Computed values

hydroxyl-covered MgO(111) bearing 13.1 bridge-bonded OH per nm², surface Mg atom (bonded to 5 O; 1.1 Å below the adsorbate-free surface's top heavy atom) beside intact adsorbed SiH2Cl2, θ = 1.09 nm⁻² / r2SCAN on r2SCAN+rVV10 geometries (remark: at best metastable, as a reacted form is lower; a bond of the surface opens) / net Bader charge of the magnesium atom in the ground state 1.67 e / Q_Bader of Mg (final state, incl. core-hole charge) 2.29 e
zinc-blende gallium arsenide in F-43m, No. 216, defect pair of selenium on the arsenic site and magnesium on the gallium site, charge 0, atom: Mg with 3 As at 2.53 Å and 1 Se at 2.59 Å, part of the defect / r2SCAN meta-GGA / net Bader charge on Mg in the ground state 1.54 e
zinc-blende InP in F-43m, Mg on In's site next to a vacancy of P, charge +2, atom: Mg with 3 P at 2.44 Å, part of the defect / r2SCAN meta-GGA / net Bader charge on Mg in the ground state 1.52 e
(0001) surface of β-Si₃N₄ with OH and NH coverages of 6.0 and 6.0 nm⁻², Mg atom (bonded to 10 C, and to O of the surface) of intact adsorbed MgCp2, θ = 0.67 nm⁻² / r2SCAN on r2SCAN+rVV10 geometries (remark: the surface is metastable, as it has a lower form) / net Bader charge of the magnesium atom in the ground state 1.68 e / Q_Bader of Mg (final state, incl. core-hole charge) 2.15 e / Bader electron gain ΔN of the adsorbate in response to core ionization (overestimates the transferred charge) 0.10
niobium diboride in P6/mmm, No. 191, magnesium diffusion via vacancies, substituting for Nb, as a complex with a vacant Nb site / r2SCAN meta-GGA / net Bader charge of the Mg atom in the transition state 1.69 e / magnetic moment of Mg at the transition state 0 Bohr magnetons / defect relaxation volume in the saddle-point configuration 2.5 Å³ / d_min(Mg-B) at the TS 2.39 angstrom / d_min(Mg-Nb) at the TS 3.06 angstrom
wurtzite zinc oxide, defect pair of magnesium on the zinc site and silver on the zinc site, charge -1, atom: Mg with 4 O at 1.91 to 1.96 Å, part of the defect / r2SCAN meta-GGA / net Bader charge on Mg in the ground state 1.66 e